[ωB97M-V//r2SCAN+rVV10] adsorption structure of BH₃ on bare, non-hydroxylated m-HfO₂(1̄11), molecularly adsorbed at 0.76 per nm² (remark: not checked against measurements): adsorption energy E_ads, with ½ E(B₂H₆) as the adsorbate reference = -1.28 eV